{"formula": "interstitial H at the metastable form of the coincidence interface of Si-terminated NiSi2(111) with N-terminated TiN(111)", "case": "most stable interstitial site, one solute atom per 0.88 nm², matched at 7:12 surface cells, rotated by 10.9°, TiN strained by -2.8% and -2.8%", "xc": "r²SCAN", "remark": "not checked against measurements; an idealized interface, with no sites tried inside the TiN; the clean interface may be only metastable", "segregation energy from an interstitial site in bulk NiSi2 (negative if bound) [eV]": -1.72}
{"formula": "interstitial B at the Σ5 (210)[001] symmetric tilt grain boundary in fluorite NiSi2", "case": "one solute atom per 1.30 nm²", "xc": "r²SCAN", "remark": "not checked against measurements", "segregation energy from an interstitial site in bulk NiSi2 (negative if bound) (most stable site) [eV]": -3.67}
{"formula": "interstitial F at the metastable form of the coincidence interface of Si-terminated NiSi2(111) with O-terminated α-quartz SiO2(0001)", "case": "one solute atom per 0.88 nm², matched at 7:4 surface cells, rotated by 19.1°, SiO2 strained by 2.4% and 2.4%", "xc": "PBEsol", "remark": "not checked against measurements; an idealized interface, with no sites tried inside the SiO2; the partner has distorted; the clean interface may be only metastable", "segregation energy from an interstitial site in bulk NiSi2 (negative if bound) (most stable site) [eV]": -3.44}